DFT results

NiZnAl4 (space group I422), (100) surface, 12.1 Å film | DFT-LDA (remark: doubtful: it includes the strain energy of another functional's geometry) | surface energy per unit area: 1.36 J m⁻²
CsRbCl2 (space group P-3m1), (10-10) facet, 8.0 Å film | GGA-PBEsol | surface energy per unit area: 0.16 J m⁻²
CoNiSi2 (space group Pmc2_1), (010) facet, 5.8 Å film | GGA-PBEsol | surface energy per unit area: 3.32 J m⁻²
SnGeSTe (space group R3m), (11-20) surface, 4.2 Å film | PET-MAD-S 1.6 (machine-learned potential) | surface energy per unit area: 0.21 J m⁻²
CaF2-type PtAl2, (110) facet, 16.8 Å film | rSCAN (remark: doubtful: it includes the strain energy of another functional's geometry) | surface energy per unit area: 1.43 J m⁻²
Ca2Au2Pb (space group P4/mbm), (100) facet, 7.8 Å film | PBE+D3 (remark: doubtful: it includes the strain energy of another functional's geometry) | surface energy per unit area: 1.15 J m⁻²
C49 TiSi2, (100) facet, 3.5 Å film | DFT-LDA (remark: doubtful: it includes the strain energy of another functional's geometry) | surface energy per unit area: 2.46 J m⁻²
γ-TiCu (space group P4/nmm), (001) facet, 5.8 Å film | EAM (force field) | surface energy per unit area: 1.80 J m⁻²
LuTaO4 (space group P2/c), (001) facet, 7.9 Å film | PBE+rVV10L (remark: doubtful: it includes the strain energy of another functional's geometry) | surface energy per unit area: 1.61 J m⁻²
Ta2NbGe6 (space group C222), (001) facet, 13.6 Å film | SevenNet-0 (machine-learned potential) | surface energy per unit area: 1.11 J m⁻²
Sc2VN3 (space group P-3m1), (10-10) surface, 10.5 Å film | DFT-LDA | surface energy per unit area: 2.88 J m⁻²
MgCd3Se2Te2 (space group P3m1), (11-20) facet, 6.8 Å film | GGA-PBE | surface energy per unit area: 0.23 J m⁻²
PtCo2Si6 (space group Immm), (001) surface, 5.7 Å film | GGA-PBE (remark: doubtful: it includes the strain energy of another functional's geometry) | surface energy per unit area: 1.68 J m⁻²
Mo3InSe3 (space group P63/m), (0001) surface, 8.9 Å film | DFT-LDA | surface energy per unit area: 1.17 J m⁻²
MnP-type ZrTe (space group Pnma), (010) surface, 7.6 Å film | WC (remark: doubtful: it includes the strain energy of another functional's geometry) | surface energy per unit area: 1.05 J m⁻²
ZnSiAsSb (space group R3m), (11-20) facet, 6.1 Å film | GGA-PBE | surface energy per unit area: 0.54 J m⁻²
HfTi (space group C2), (100) facet, 10.5 Å film | PET-OMat-S (machine-learned potential) | surface energy per unit area: 1.82 J m⁻²
anatase HfO2 (space group I4_1/amd), (100) facet, 6.0 Å film | r²SCAN | surface energy per unit area: 1.26 J m⁻²
Si5C3 (space group Cm), (010) facet, 6.4 Å film | PET-MAD-S 1.6 (machine-learned potential) | surface energy per unit area: 1.31 J m⁻²
Li5In4 (space group P-3m1), (11-20) facet, 9.4 Å film | r²SCAN (remark: doubtful: it includes the strain energy of another functional's geometry) | surface energy per unit area: 0.68 J m⁻²
InBNSb (space group R3m), (11-20) facet, 7.2 Å film | DFT-LDA (remark: doubtful: it includes the strain energy of another functional's geometry) | surface energy per unit area: 0.79 J m⁻²
Nb2SC (space group Imm2), (010) facet, 7.9 Å film | BLYP (remark: doubtful: it includes the strain energy of another functional's geometry) | surface energy per unit area: 1.83 J m⁻²
alpha-quartz SiO2 (space group P3221), (0001) surface, 7.3 Å film | SevenNet-l3i5 (machine-learned potential) | surface energy per unit area: 2.19 J m⁻²; vs experiment: SiO2 (quartz, P3121): mean surface energy 0.78 J/m² (powder)
TaMo2 (space group Fmmm), (100) facet, 9.5 Å film | optB86b-vdW (remark: doubtful: it includes the strain energy of another functional's geometry) | surface energy per unit area: 3.70 J m⁻²
PbSi2Ge3 (space group P3m1), (11-20) facet, 6.2 Å film | PET-OMat-S (machine-learned potential) | surface energy per unit area: 0.57 J m⁻²
TiPtSi (space group Pnma), (010) surface, 3.8 Å film | GGA-PBEsol (remark: doubtful: it includes the strain energy of another functional's geometry) | surface energy per unit area: 2.47 J m⁻²
WSiC2 (space group R3m), (11-20) facet, 4.7 Å film | PET-OMat-S (machine-learned potential) | surface energy per unit area: 1.97 J m⁻²
Ni2AlBi (space group Pmn2_1), (100) facet, 5.9 Å film | GGA-PBE (remark: doubtful: it includes the strain energy of another functional's geometry) | surface energy per unit area: 0.93 J m⁻²
wurtzite MgTe, (11-20) facet, 11.5 Å film | PET-OMAD-S+D3(BJ) (machine-learned potential) | surface energy per unit area: 0.52 J m⁻²
CdHgSe2 (space group P3m1), (11-20) facet, 8.8 Å film | r²SCAN (remark: doubtful: it includes the strain energy of another functional's geometry) | surface energy per unit area: 0.23 J m⁻²
Si6C3SnGe2 (space group Cm), (010) surface, 5.4 Å film | PET-OMat-S (machine-learned potential) | surface energy per unit area: 1.32 J m⁻²
YScN2 (space group P4/mmm), (110) facet, 7.1 Å film | GGA-PBE | surface energy per unit area: 0.95 J m⁻²